{"compound": "half-Heusler TiPdSn", "method": "r2SCAN meta-GGA", "heat of formation [eV per atom]": -0.64}
{"compound": "Sn₂Se₃", "space_group": "P-3m1", "method": "the Boltzmann equation for a metal (on r2SCAN's electron-phonon coupling, with PBEsol's spin-orbit correction)", "electron MFP at 300 K (r²SCAN, incl. SOC correction if any) [nm]": 3.9, "phonon contribution to the electrical resistivity at 300 K at the r2SCAN level, with any spin-orbit coupling (SOC) correction included [μΩ·cm]": 127.51, "r2SCAN resistivity of a square wire of width 8 nm at 300 K, including any spin-orbit correction [μΩ·cm]": 143.6, "Drude momentum relaxation time of electrons at 300 K in r2SCAN, with any spin-orbit coupling correction included [fs]": 5.9, "maximum-to-minimum directional resistivity ratio": 1.79, "phonon-limited electrical resistivity at 300 K in the lowest-resistivity direction [μΩ·cm]": 108.77}
{"compound": "CaTi₂SnO₆", "space_group": "Amm2", "method": "HSE06 hybrid DFT", "computed smallest direct gap [eV]": 2.99, "computed band-gap energy (incl. SOC) [eV]": 2.99, "theoretical density [g cm⁻³]": 4.51, "energy relative to competing phases [meV per atom]": 44}
{"compound": "LaCu₃Cr₄O₁₂", "space_group": "Im-3", "method": "r2SCAN meta-GGA", "net spin moment [Bohr magnetons per atom]": 0.00}
{"compound": "NaNdBr₄", "space_group": "P-1", "method": "r2SCAN meta-GGA", "heat of formation [eV per atom]": -2.04}
{"compound": "Sc₅Sb₄Se", "space_group": "Immm", "method": "r2SCAN+rVV10", "net spin moment [Bohr magnetons per atom]": 0.00}
{"compound": "Ti4V3", "space_group": "R-3m", "method": "DFT (PBEsol)", "theoretical density [g cm⁻³]": 5.48, "energy relative to competing phases [meV per atom]": 113, "DOS at EF [per eV per atom]": 1.78}
{"compound": "Te₂O₅", "space_group": "P2₁", "method": "r2SCAN meta-GGA", "largest principal value of the r2SCAN BTE lattice thermal conductivity tensor at 300 K [W/m-K]": 9.14}